{"formula": "LiAlSe₂", "sg": "Pna2₁, #33", "case": "(010) face, thickness t = 16.5 Å", "xc": "optB88-vdW", "remark": "doubtful: it includes the strain energy of another functional's geometry", "surface energy [J/m^2]": 0.64}